Simulation summary

compound; symmetry; case; method; remark; result
TaCo₅Al₄; P4/mmm, no. 123; pressure: 12 GPa; PBEsol+DMFT; -; "long-time d-shell moment in the paramagnet (maximum over sites) 0.115 μB; maximum equal-time d-shell moment 1.370 μB; mass enhancement factor 1.281"
CoNiPd₄; Amm2, no. 38; -; PBEsol+DMFT; -; "long-time d-shell moment in the paramagnet (maximum over sites) 1.913 μB; maximum equal-time d-shell moment 2.025 μB"
Fe10CoPt; P-1; -; PBEsol+DMFT; -; "long-time d-shell moment in the paramagnet (maximum over sites) 2.181 μB; maximum equal-time d-shell moment 2.564 μB"
VCrP; P3̄1m, no. 162; -; PBEsol+DMFT; -; "long-time d-shell moment in the paramagnet (maximum over sites) 0.214 μB; maximum equal-time d-shell moment 1.995 μB; mass enhancement factor 1.300"
Ni₃O₄; Cmmm, no. 65; biaxially strained by +3% in the (001) plane, cell otherwise fixed; PBEsol+DMFT; -; "long-time d-shell moment in the paramagnet (maximum over sites) 1.857 μB; maximum equal-time d-shell moment 1.899 μB"
Fe₃Ni₂; P4/mmm, no. 123; uniaxially strained by -0.8% along [100]; PBEsol+DMFT; -; "long-time d-shell moment in the paramagnet (maximum over sites) 2.205 μB; maximum equal-time d-shell moment 2.573 μB"
CsCl-type CoSi; -; uniaxially strained by -0.5% along [111]; PBEsol+DMFT; -; "long-time d-shell moment in the paramagnet (maximum over sites) 0.259 μB; maximum equal-time d-shell moment 1.310 μB; mass enhancement factor 1.442"
Fe₄Pd₃Ni; I4/mmm, no. 139; -1.6% (001) biaxial strain; PBEsol+DMFT; -; "long-time d-shell moment in the paramagnet (maximum over sites) 2.528 μB; maximum equal-time d-shell moment 2.758 μB"
VSe₂; R3m, no. 160; pressure: 0.5 GPa; PBEsol+DMFT; -; "long-time d-shell moment in the paramagnet (maximum over sites) 0.580 μB; maximum equal-time d-shell moment 1.871 μB; mass enhancement factor 1.593"
TaRu₄NiAl₂; R3̄m, no. 166; -; PBEsol+DMFT; -; "long-time d-shell moment in the paramagnet (maximum over sites) 0.164 μB; maximum equal-time d-shell moment 1.478 μB; mass enhancement factor 1.311"
ordered Mo₀.₅W₀.₅RhCo₂; Amm2, no. 38; -; PBEsol+DMFT; -; "long-time d-shell moment in the paramagnet (maximum over sites) 0.292 μB; maximum equal-time d-shell moment 1.777 μB; mass enhancement factor 1.498"
PtRhCo₈; P4/m, no. 83; +3% (001) biaxial strain; PBEsol+DMFT; -; "long-time d-shell moment in the paramagnet (maximum over sites) 1.049 μB; maximum equal-time d-shell moment 1.721 μB; mass enhancement factor 2.838"
Ru2Sb3; R-3c; -; PBEsol+DMFT; -; "long-time d-shell moment in the paramagnet (maximum over sites) 0.084 μB; maximum equal-time d-shell moment 1.423 μB; mass enhancement factor 1.116"
MoRuIrO₆; P3̄m1, no. 164; -; PBEsol+DMFT; -; "long-time d-shell moment in the paramagnet (maximum over sites) 1.846 μB; maximum equal-time d-shell moment 2.176 μB"
ordered MnGa₀.₅Al₀.₅; P4/mmm, no. 123; -; PBEsol+DMFT; -; "long-time d-shell moment in the paramagnet (maximum over sites) 1.965 μB; maximum equal-time d-shell moment 2.595 μB"
Pt₃Mn₄; R3, no. 146; pressure: 10 GPa; PBEsol+DMFT; not the ground state; "long-time d-shell moment in the paramagnet (maximum over sites) 1.905 μB; maximum equal-time d-shell moment 2.712 μB; mass enhancement factor 3.994"